[hybrid DFT (HSE06)] Y3Ru2In [#123]: volume = 21.8 Å³ per atom
[DFT (r2SCAN)] LaZn2GaAl [#44]: density of states within about 0.2 eV of the Fermi level = 0.273 states/eV per atom, shear modulus (Hill average) = 53.05 GPa, Young's modulus (Hill average) = 130.4 GPa, Poisson's ratio (Hill average) = 0.229, longitudinal speed of sound in a polycrystal = 4.934 km/s, transverse speed of sound in a polycrystal = 2.925 km/s
[LDA (VWN)] Ba2AuAs [#166]: calculated smallest direct gap = 0.546 eV
[hybrid DFT (HSE06)] PbSi4C5 [#44]: calculated smallest direct gap = 1.592 eV, hole mass (harmonic mean over directions) = 0.607 m_e